formula	space group	case	method	remark	result
ZnPb4S3Se2	#139	-	GGA-PBEsol	-	B0 42 GPa
scheelite SrWO4	I41/a	-	vdW-DF	-	mean atomic volume 16 Å³/atom
SbAsTe3	#12	-	BEEF-vdW	-	Hill shear modulus 14.23 GPa; VRH-averaged elastic modulus E 35.02 GPa; νH 0.231
Zr3Co2Sn3	P-62m	-	r²SCAN	-	density of states within about 0.2 eV of the Fermi energy 0.672 states/eV per atom
Pb4MgS3Se2	#107	+4.5% shear strain between [100] and [001]	AM05	doubtful: the cells may differ in a second way, such as a distortion that only some of them made, so their differences needn't come from the stated change	average electron effective mass 0.33 m_0
Rb3TlNa2Li2Te4	#42	-	GGA-PBEsol	-	harmonic mean of the directional hole effective masses 0.852 m_0
ordered Mg0.5Cd0.5Sn2O3	#6	-	PBEsol+D3(BJ)	doubtful: the gap is so narrow that the bands may be crossed or inverted	calculated electronic band gap 0.1 eV
monoclinic silver antimony disulfide	#15	+2.4% biaxial strain in the (100) plane, other dimensions held	GGA-PBEsol	doubtful	harmonic mean of the directional hole effective masses 0.735 m_0
Mn3AuN	#115	-	OFR2	-	R(589 nm) 46.82 %; n at 589 nm 3.375; extinction coefficient k at 589 nm 2.499; n at 193 nm 1.423; extinction coefficient k at 193 nm 1.974
C10H24P2O4	#12	at 2 GPa	rVV10	-	mean atomic volume 8 Å³/atom
K3TeO4F	#215	-	HSEsol	-	calculated electronic band gap 5.1 eV
Ba4Au2BiP	Pmmm	+2.25% shear strain between [001] and [010]	HSE	-	calculated direct gap Eg,dir 0.925 eV; strain energy per atom 0.861 meV per atom; τ 0.372 GPa